[HSE06+D3] Sc2Cl2I3Br [P1]: theoretical band gap E_g = 3.44 eV
[optB86b-vdW] SnSi3 [Pmma, #51], -3% axial strain along [001] at fixed cross-section: theoretical band gap E_g = 0.00 eV
[DFT-PBEsol] Ta5Nb3Au2 [Amm2]: theoretical band gap E_g = 0.00 eV
[DFT-PBEsol] cesium hydrogen sulfide (CsHS) [I4mm, #107]: theoretical band gap E_g = 2.80 eV